DFT results

Compound; Symmetry; System; Functional; Remark; Result
Ni₂O₇V₂; No. 12; S substituting for O (S_O) (2-fold site), 1 in 21; DFT (LDA); -; "total spin magnetic moment of the cell 12 μB; largest local magnetic moment (spin contribution) 1.507 μB"
monoclinic O₂Zr; No. 14; Ru substituting for Zr (Ru_Zr), 1 in 8; r2SCAN+D3(BJ); -; "total spin magnetic moment of the cell 2 μB; largest local magnetic moment (spin contribution) 1.246 μB"
BiCa₄ITe₂; No. 139; Si substituting for Bi (Si_Bi), 1 in 4; DFT-PBEsol; doubtful; "total spin magnetic moment of the cell 0.246 μB; largest local magnetic moment (spin contribution) 0.085 μB"
SnGe5N8; I-4; neutral N vacancy (next to 3 Ge), 28-atom cell; N12; doubtful: the moment doesn't fit the electron count, so bands are partly filled on this k-mesh; "total spin magnetic moment of the cell 0.555 μB; largest local magnetic moment (spin contribution) 0.112 μB"
NaC; Immm; Mg substituting for Na, 1 in 16; DFT-PBEsol; doubtful; "total spin magnetic moment of the cell 0.105 μB; largest local magnetic moment (spin contribution) 0.002 μB"
Na2ZnGe2S6; Cc; Hg substituting for Na (6-fold site), 1 in 8; DFT-r2SCAN; -; "total spin magnetic moment of the cell 1 μB; largest local magnetic moment (spin contribution) 0.321 μB"
Cl₁₇PW₆; No. 44; neutral vacancy on the W sublattice (V_W) (8-fold site), 24-atom cell; rVV10; -; "total spin magnetic moment of the cell 0.003 μB; largest local magnetic moment (spin contribution) 0.119 μB"
pyrite-type N₂Pt; -; Cr substituting for Pt (Cr_Pt), 1 in 8; vdW-DF-cx+U; doubtful: the moment doesn't fit the electron count, so bands are partly filled on this k-mesh; "total spin magnetic moment of the cell 3.176 μB; largest local magnetic moment (spin contribution) 3.041 μB"
LiSrHTa2O7; Ama2; Ru substituting for Ta (6-fold site), 12.5% Ru; r2SCAN+D3(BJ)-ATM; -; total spin magnetic moment of the cell 3 μB
Ca2NI; P63/mmc; La substituting for Ca, 1 in 16; DD-r2SCANH; doubtful; "total spin magnetic moment of the cell 0.500 μB; largest local magnetic moment (spin contribution) 0.032 μB"
Cl₆MnTlV; No. 149; neutral Cu interstitial defect (Cuᵢ), 27-atom cell; HISS; -; "total spin magnetic moment of the cell 22 μB; largest local magnetic moment (spin contribution) 4.614 μB"
beta-O₇Si₂Y₂; No. 12; Rh substituting for Si (Rh_Si), 1 in 6; OFR2; -; "total spin magnetic moment of the cell 1 μB; largest local magnetic moment (spin contribution) 0.546 μB"
F₆IrZn; No. 148; neutral Ir on the Zn site (Ir_Zn), 32-atom cell; DFT-r2SCAN; -; "total spin magnetic moment of the cell 2.998 μB; largest local magnetic moment (spin contribution) 0.580 μB"
AlN; No. 225; Mo substituting for Al (Mo_Al), 1 in 27; DFT-r2SCAN; -; "total spin magnetic moment of the cell 3 μB; largest local magnetic moment (spin contribution) 1.758 μB"
TlSe-type In₀.₅Ga₀.₅Te; -; Co substituting for In (Co_In), 1 in 8; r2SCAN+rVV10; doubtful: the run may have ended in a false, metastable or unconverged electronic or spin state; "total spin magnetic moment of the cell 2.041 μB; largest local magnetic moment (spin contribution) 2.203 μB"
hexagonal delafossite CuO₂Sc; -; W substituting for Sc (W_Sc), 1 in 8; DFT-r2SCAN; -; "total spin magnetic moment of the cell 3.001 μB; largest local magnetic moment (spin contribution) 2.159 μB"
Sc2InAlN4; P4mm; Ca substituting for Sc (site 2 of 2), 1 in 8; DFT-r2SCAN; doubtful; "total spin magnetic moment of the cell 0.376 μB; largest local magnetic moment (spin contribution) 0.038 μB"
O₈SiTi₃; No. 6; vanadium substituting for Ti (site 3 of 3), 1 in 6; DFT-r2SCAN; -; "total spin magnetic moment of the cell 1 μB; largest local magnetic moment (spin contribution) 0.770 μB"
CaCu3Sn4O12; Im-3; Se substituting for O, 1 in 24; r2SCAN+D3(BJ); -; "total spin magnetic moment of the cell 6 μB; largest local magnetic moment (spin contribution) 0.681 μB"
CdCl₆InRb; No. 149; neutral vacancy on the Cl sublattice (V_Cl), 27-atom cell; r2SCAN+D4; -; "total spin magnetic moment of the cell 1 μB; largest local magnetic moment (spin contribution) 0.313 μB"
β-BiO₄Ta; -; Ge substituting for Bi (Ge_Bi) (site 2 of 2), 1 in 4; HLE17; -; "total spin magnetic moment of the cell 0.998 μB; largest local magnetic moment (spin contribution) 0.393 μB"
double perovskite GeLa₂MgO₆; -; Cr substituting for Ge (Cr_Ge), 1 in 4; DFT-PBEsol; -; "total spin magnetic moment of the cell 2 μB; largest local magnetic moment (spin contribution) 1.657 μB"
HgC₄N₂H₄Br₂; No. 12; neutral vacancy on the N sublattice (V_N), 26-atom cell; r2SCAN+D3(BJ); -; "total spin magnetic moment of the cell 1 μB; largest local magnetic moment (spin contribution) 0.121 μB"
BMgO₃Rb; No. 198; neutral Li interstitial defect (Liᵢ), 24-atom cell; HLE16; -; "total spin magnetic moment of the cell 1 μB; largest local magnetic moment (spin contribution) 0.146 μB"